DFT results

At the dielectric-dependent PBE0 level, amorphous Al2Hf2O7 on GaN (remark: a learned potential made the glass) shows a calculated insulator gap of 6.64 eV.

At the r2SCAN+rVV10 level, the PdCoO2(01-12)/InN(11-20) interface (remark: this method failed a lab check: work of separation) shows a work of separation of 1.76 J/m².